{"compound": "BaGa2As2", "space_group": "P21/c, monoclinic", "system": "(010) facet, film thickness 9.9 Å", "method": "DFT (PBEsol)", "EA [eV]": 2.73}
{"compound": "CuPt-ordered InGaP2", "space_group": "R3m, rhombohedral", "system": "(11-20) facet, film thickness 4.1 Å", "method": "DFT (LDA)", "EA [eV]": 3.93}
{"compound": "rhodium sesquioxide", "space_group": "R-3c, rhombohedral", "system": "(0001) facet, film thickness 14.0 Å", "method": "DFT (PBEsol)", "EA [eV]": 4.59}
{"compound": "Ga2AlAs2Sb", "space_group": "I-4m2, tetragonal", "system": "(100) facet, film thickness 8.4 Å", "method": "vdW-DF-cx", "EA [eV]": 3.86}